{"compound": "BeHg2Te3", "space_group": "P3m1", "method": "DFT (PBEsol)", "remark": "without LO-TO splitting", "maximum zone-center phonon frequency (no LO-TO splitting) [cm⁻¹]": 457}
{"compound": "KNa2TlBrCl3", "space_group": "Pm", "method": "DFT (PBEsol)", "enthalpy of formation [eV/atom]": -1.62}
{"compound": "Ba3MgO", "space_group": "Pm-3m", "method": "DFT (r2SCAN)", "bulk resistivity at room temperature [micro-ohm cm]": 62.9}
{"compound": "NbAs", "space_group": "I4_1md", "system": "-1.2% biaxial strain in the (100) plane", "method": "HISS+SOC", "E_strained − E_unstrained [meV atom⁻¹]": 5.174, "⟨σ_∥⟩ (tension positive) [GPa]": -3.974}
{"compound": "Ba2YAu5S6", "space_group": "C2/m", "method": "DFT (r2SCAN)", "enthalpy of formation [eV/atom]": -1.08}
{"compound": "NbPtS3Se", "space_group": "P3m1", "method": "rVV10", "N(E) within ~0.2 eV of E_F [states/eV per atom]": 0.428, "Hill shear modulus [GPa]": 29.07, "polycrystalline Young's modulus (Hill) [GPa]": 72.53, "C11 [GPa]": 150.9, "C12 [GPa]": 42.20, "C13 [GPa]": 22.29}
{"compound": "ordered Hf0.5Ti0.5GeO4", "space_group": "I-4", "method": "BEEF-vdW", "mean atomic volume [Å³/atom]": 10.3}
{"compound": "CdGaSbSe", "space_group": "R3m", "system": "-2% biaxial strain in the (0001) plane", "method": "MS-PBEl", "computed band-gap energy [eV]": 0.25}
{"compound": "KRhSe2", "space_group": "R-3m", "method": "DFT (PBEsol)", "orientationally averaged effective hole mass (harmonic average) [m_0]": 1.164}
{"compound": "AlBAs2", "space_group": "P-4m2", "system": "+1.6% uniaxial strain along [001], other dimensions held", "method": "DFT (PBEsol)", "E_strained − E_unstrained [meV atom⁻¹]": 2.623, "uniaxial stress (tension positive) [GPa]": 2.952}
{"compound": "HfNbV2C4", "space_group": "Pmm2", "method": "DFT (LDA)", "computed band-gap energy [eV]": 0.00}
{"compound": "VIr2Rh", "space_group": "P4/mmm", "system": "+2% biaxial strain in the (110) plane", "method": "PBEsol+DMFT", "largest local d moment surviving at long times in the paramagnet [Bohr magnetons]": 0.169, "instantaneous d-shell moment (maximum over sites) [Bohr magnetons]": 1.837, "quasiparticle mass renormalisation": 1.121}
{"compound": "FeNi2Ag", "space_group": "R-3m", "method": "DFT (LDA)", "N(E) within ~0.2 eV of E_F [states/eV per atom]": 0.920, "average v_F [10⁵ m/s]": 3.520, "near-E_F spin polarization [%]": -60.08, "largest local magnetic moment (spin contribution) [Bohr magnetons]": 2.585}
{"compound": "YAl3N4", "space_group": "I-42m", "method": "optB88-vdW", "enthalpy of formation [eV/atom]": -1.69}
{"compound": "HfRhNiZn", "space_group": "I-4m2", "method": "DFT (r2SCAN)", "phonon contribution to the basal-plane electrical resistivity at 300 K [micro-ohm cm]": 39.67, "phonon-induced electrical resistivity in the c direction at 300 K [micro-ohm cm]": 4.993, "electron-phonon interaction constant lambda": 0.226, "electron mean free path at 300 K [nm]": 11.47}
{"compound": "RuNO2F6", "space_group": "Cmmm", "system": "at 3 GPa", "method": "HSE06+D3(BJ)", "computed band-gap energy [eV]": 3.55}